Calculated properties

We ran B1WC on GeSi5 [I-4m2] (-0.8% uniaxial strain along [001]) and found that its calculated min. direct gap is 1.175 eV.
We ran SevenNet-0 (machine-learned potential) on CaOs2Al3 [P4/mmm] and found that its E$_{f}$ is -0.35 eV atom⁻¹.